{"formula": "InGaZnO4 in a low-density amorphous state at 4.75 g/cm³", "case": "Zn atom (bonded to 4 O; 3.83 Å from the defect) at an O vacancy holding one H (charge -1; as H on metal; the missing O was bonded to 2 In, 1 Ga and 1 Zn; nearest metals Zn at 2.1 Å, Ga at 2.2 Å, In at 2.6 Å, Ga at 3.2 Å and In at 3.2 Å)", "xc": "r²SCAN", "remark": "not checked against measurements; a learned potential made the glass; it may ionize in a larger cell; metals trap two of the electrons, and in HSE06 such forms are almost never as stable as charge +1; includes a lasting rearrangement of the glass; without the cell's charged background, about 0.2 eV higher per unit of positive charge; with the core hole its sign may differ", "Zn 1s BE shift (initial state only) vs. mean Zn BE of the defect-free film [eV]": -0.21, "initial-state ΔBE(Zn 1s) vs. the same atom without the defect [eV]": 0.02}